According to DFT-PBEsol, the (110) surface of LiI in Fm-3m (17.0 Å film) has a γ<sub>surf</sub> of 0.2 J/m2.
At the PBE+D3 level, a neutral silicon vacancy defect (site 1 of 2) in ordered Ge<sub>1.5</sub>Si<sub>1.5</sub>N<sub>4</sub> in C2 (28-atom cell, from the pure elements) (remark: doubtful: it includes the strain energy of another functional's geometry) shows an energy of formation of 9.9 eV.